Calculated properties

- MoAl2 (Cmcm), neutral Al(Mo), 36-atom cell, Al-rich: HSE06 (remark: doubtful: it includes the strain energy of another functional's geometry) defect formation energy 0.4 eV
- ScCoPdAl (F-43m), (110) surface, 4.3 Å film: r2SCAN net spin moment 0.1 Bohr magnetons per atom
- LaCoC (0 1 0) surface (P21/c), 6.2 Å film: LDA (remark: doubtful: the gap is so narrow that the bands may be crossed or inverted) computed minimum direct band gap 0.139 eV
- CuO (cupric oxide) (P42/mmc), Pb(Cu), 1 in 16: PBEsol N(E) within ~0.4 eV of EF 0.532 states/eV per atom